DFT results

formula & case & theory & remark & relative enthalpy at 298 K (vs. separated reactants) [kJ mol⁻¹] \\
\hline
reactant complex of the gas-phase protolysis Ir(EtCp)(chd) + HCl → Ir(chd)Cl + EtCpH & singlet; EtCpH: 1-ethylcyclopentadiene, chd: 1,3-cyclohexadiene & r2SCAN-D4//ωB97X-D3(BJ) & not checked against measurements & -28.8 \\
the product complex of the gas-phase ligand exchange MoI4 + AlH3 → MoHI3 + AlH2I & triplet & r2SCAN-D4//ωB97X-D3(BJ) & not checked against measurements & -127.6 \\
product-side complex on the gas-phase ligand-exchange pathway from CuCl + AlI3 to CuI + AlClI2 & multiplicity = 1 & ωB97M-V//ωB97X-D3(BJ) & not checked against measurements & -221.2 \\
reactant complex of the gas-phase reaction Al(CH3CH(CH3)O)(CH3)2 + HOSiH2OSiH2OH → Al(OSiH2OSiH2OH)(CH3)2 + CH3CH(CH3)OH & singlet; second reactant: a molecular model of a pair of neighbouring silanols; surface modeled: silica & PW6B95-D3(BJ)//ωB97X-D3(BJ) & not checked against measurements & -112.0 \\
association complex formed by Al(CH3)3 and AlI3 in the gas phase before they exchange ligands to yield Al(CH3)2I and Al(CH3)I2 & multiplicity = 1 & ωB97M-V//ωB97X-D3(BJ) & not checked against measurements & -43.7 \\
ligand-exchange intermediate for Nb(CH3O)5(g) + SiH2Cl2(g) → Nb(CH3O)4Cl(g) + SiH2ClOCH3(g) & on the singlet surface, new bonds made with the old ones still present & PW6B95-D3(BJ)//ωB97X-D3(BJ) & not checked against measurements & -42.5 \\
ligand-exchange intermediate for MoO2Br2(g) + BCl3(g) → MoO2BrCl(g) + BBrCl2(g) & on the singlet surface, new bonds made with the old ones still present & PBE0-D3(BJ)//ωB97X-D3(BJ) & not checked against measurements & 36.2 \\
reactant complex of the gas-phase protolysis MnCp2 + N2H4 → Mn(NH2NH)Cp + CpH & sextet & r2SCAN-D4//ωB97X-D3(BJ) & not checked against measurements; a ground state's spin is unsure & -49.1 \\
association complex formed by SiH(CH3)3 and BH3 in the gas phase before they exchange ligands to yield SiH2(CH3)2 and BH2CH3 & multiplicity = 1 & ωB97M-V//ωB97X-D3(BJ) & not checked against measurements & -60.3 \\
reactant complex of the gas-phase abstraction Ru(EtCp)(dmpd) + OH → Ru(cyclo[C(CH2CH2)CHCHCHCH])(dmpd) + H2O & doublet; dmpd: 2,4-dimethylpentadienyl & r2SCAN-D4//ωB97X-D3(BJ) & not checked against measurements & -146.5 \\
reactant complex for gas-phase abstraction from YCl3 by atomic hydrogen to give YCl2 and HCl & multiplicity: doublet & PW6B95-D3(BJ)//ωB97X-D3(BJ) & not checked against measurements & -19.1 \\
gas-phase association complex of HfI4 and Si(OH)2(OSiH3)2 preceding formation of Hf(OSi(OH)(OSiH3)2)I3 with loss of HI & singlet; second reactant: a molecular model of a geminal silanol; surface modeled: silica & PBE0-D3(BJ)//ωB97X-D3(BJ) & not checked against measurements & -84.1 \\
reactant complex of the gas-phase oxidative addition Ru(cymene) + NH3 → RuH(cymene)(NH2) & triplet; cymene: p-cymene & r2SCAN-D4//ωB97X-D3(BJ) (ωB97X-V for some structures) & not checked against measurements & -109.5 \\
reactant complex of the gas-phase abstraction Ru(C2H5)Cp(CO)2 + NH2 → Ru(CH3CH)Cp(CO)2 + NH3 & multiplicity: doublet & PBE0-D3(BJ)//ωB97X-D3(BJ) & not checked against measurements & -10.9 \\
reactant complex of the gas-phase reaction Al(CH3CH(CH3)O)(CH3)2 + Si(OH)(OSiH3)3 → Al(CH3)2(OH) + Si(OSiH3)3(OCH(CH3)2) & singlet; second reactant: a molecular model of a lone silanol; surface modeled: silica & PW6B95-D3(BJ)//ωB97X-D3(BJ) & not checked against measurements & -103.7 \\
the reactant complex of the gas-phase ligand exchange Al(CH3)2Cl + SiH3N(CH3)2 → Al(N(CH3)2)(CH3)Cl + SiH3CH3 & singlet & r2SCAN-D4//ωB97X-D3(BJ) & not checked against measurements & -109.3 \\
product-side complex on the gas-phase ligand-exchange pathway from MoF5 + Al(CH3)2Cl to MoClF4 + Al(CH3)2F & multiplicity: doublet & r2SCAN-D4//ωB97X-D3(BJ) (ωB97X-V for some structures) & not checked against measurements & -176.8 \\
the reactant complex of the gas-phase ligand exchange Ru(C2H5)Cp(CO)2 + Al(CH3)3 → Ru(CH3)Cp(CO)2 + Al(C2H5)(CH3)2 & singlet & ωB97M-V//ωB97X-D3(BJ) & not checked against measurements & -21.9 \\
reactant complex of the gas-phase oxidative addition Rh(C2H4)Cp + CH4 → RhH(C2H4)(CH3)Cp & multiplicity = 1 & r2SCAN-D4//ωB97X-D3(BJ) & not checked against measurements & -35.6 \\
prereaction complex for the insertion IrH(CO)4(g) + SiH2(g) → Ir(SiH3)(CO)4(g) & multiplicity = 1 & PW6B95-D3(BJ)//ωB97X-D3(BJ) & not checked against measurements & -65.8 \\
the reactant complex of the gas-phase silylation YCl3 + Si2H6 → Y(SiH3)Cl2 + SiH3Cl & singlet & ωB97M-V//ωB97X-D3(BJ) & not checked against measurements & -42.8 \\
product-side complex on the gas-phase ligand-exchange pathway from GaF3 + BCl3 to GaClF2 + BCl2F & multiplicity = 1 & PW6B95-D3(BJ)//ωB97X-D3(BJ) & not checked against measurements & -123.9 \\
the product complex of the gas-phase reaction Al(CH3)3 + SiH(OSiH3)3 → AlH(CH3)2 + Si(CH3)(OSiH3)3 & singlet; second reactant: a molecular model of a hydride; surface modeled: silica & r2SCAN-D4//ωB97X-D3(BJ) & not checked against measurements & -89.8 \\
the reactant complex of the gas-phase ligand exchange Ti(CH3)2Cp2 + AlH3 → TiH(CH3)Cp2 + AlH2(CH3) & singlet & r2SCAN-D4//ωB97X-D3(BJ) & not checked against measurements & -55.7 \\
the product complex of the gas-phase silylation Rh(CH2CHCH2)3 + SiHCl3 → Rh(CH2CHCH2)2(SiCl3) + CH3CHCH2 & singlet & PW6B95-D3(BJ)//ωB97X-D3(BJ) & not checked against measurements & -124.3 \\
ligand-exchange intermediate for WO2Cl2(g) + BH3(g) → WH(O)2Cl(g) + BH2Cl(g) & on the singlet surface, new bonds made with the old ones still present & r2SCAN-D4//ωB97X-D3(BJ) & not checked against measurements & -51.0 \\
reactant complex of the gas-phase abstraction Pt(MeCp)(CH3)3 + Cl → Pt(MeCp)(CH2)(CH3)2 + HCl & multiplicity: doublet & r2SCAN-D4//ωB97X-D3(BJ) & not checked against measurements & -152.2 \\
product complex of the gas-phase protolysis Ni(acac)2 + HCl → Ni(acac)Cl + Hacac & triplet; Hacac: acetylacetone (enol), acac: acetylacetonate & PW6B95-D3(BJ)//ωB97X-D3(BJ) & not checked against measurements; a ground state's spin is unsure & -57.9 \\
product complex of the gas-phase protolysis WH2Cp2 + N2H4 → WH2(NH2NH)Cp + CpH & multiplicity = 1 & ωB97M-V//ωB97X-D3(BJ) & not checked against measurements & 68.1 \\
an intermediate of the gas-phase ligand exchange Ru(Me-amd)2(CO)2 + BH3 → RuH(Me-amd)(CO)2 + BH2N(C(CH3)(NCH3))(CH3) & singlet, with both the old and the new bonds; Me-amd: N,N'-dimethylacetamidinate & ωB97M-V//ωB97X-D3(BJ) & not checked against measurements & -197.3 \\
the reactant complex of the gas-phase abstraction IrH(CO)4 + OH → Ir(CO)4 + H2O & doublet & ωB97M-V//ωB97X-D3(BJ) & not checked against measurements; strong spin-orbit coupling is left out & -40.7 \\
reactant complex of the gas-phase reaction HfCp2Cl2 + cyclo[OSiH2OSiH2OSiH2] → Hf(OSiH2OSiH2OSiH2Cl)Cp2Cl & singlet; second reactant: a molecular model of a siloxane ring of three Si; surface modeled: silica & ωB97M-V//ωB97X-D3(BJ) & not checked against measurements & -28.3 \\